Computed values

formula, symmetry, functional, result
thallium silver magnesium chloride (TlAgMgCl4), P21/m, r2SCAN+rVV10, occupied Cl 3p band center relative to the valence band maximum -2.31 eV
strontium gallium arsenide (SrGa2As2), P63/mmc, r²SCAN, occupied As 4p band center relative to the valence band maximum -3.35 eV
silver bismuth palladium selenide (AgBiPdSe3), P212121, r2SCAN+rVV10, occupied Pd 4d band center relative to the valence band maximum -2.80 eV; number of 4p electrons per selenium atom in filled states 4.5; occupied Se 4p band center relative to the valence band maximum -2.90 eV
potassium thallium telluride (K3TlTe2), Ibam, r2SCAN+rVV10, occupied Te 5s band center relative to the valence band maximum -9.86 eV; number of 5p electrons per tellurium atom in filled states 5.0; occupied Te 5p band center relative to the valence band maximum -1.34 eV
Re3TlSe4Cl2, P-1, r2SCAN+rVV10, occupied Se 4p band center relative to the valence band maximum -2.84 eV; number of 3p electrons per chlorine atom in filled states 5.4; occupied Cl 3p band center relative to the valence band maximum -3.09 eV
Tl8SeI3Cl3, R-3m, r2SCAN+rVV10, occupied I 5p band center relative to the valence band maximum -1.86 eV; number of 3p electrons per chlorine atom in filled states 5.4; occupied Cl 3p band center relative to the valence band maximum -2.88 eV
cesium rubidium gadolinium telluride (CsRbGd2Te4), P-6m2, r2SCAN+rVV10, occupied Gd 4f band center relative to the valence band maximum -5.02 eV; number of 5s electrons per tellurium atom in filled states 1.7; occupied Te 5s band center relative to the valence band maximum -9.98 eV; number of 5p electrons per tellurium atom in filled states 4.8; occupied Te 5p band center relative to the valence band maximum -1.50 eV
HgGeS, P3m1, r2SCAN+rVV10, occupied S 3p band center relative to the valence band maximum -3.68 eV
barium yttrium silver selenide (BaYAgSe3), Cmcm, r2SCAN+rVV10, occupied Se 4p band center relative to the valence band maximum -2.25 eV
MnSb2Se4, C2/m, r2SCAN+rVV10, occupied Se 4p band center relative to the valence band maximum -3.03 eV
PdTl2I2Br2, Pmm2, r2SCAN+rVV10, occupied I 5p band center relative to the valence band maximum -2.01 eV; number of 4p electrons per bromine atom in filled states 5.3; occupied Br 4p band center relative to the valence band maximum -2.56 eV
K3LiPa2S6, C2/m, r2SCAN+rVV10, occupied S 3p band center relative to the valence band maximum -3.38 eV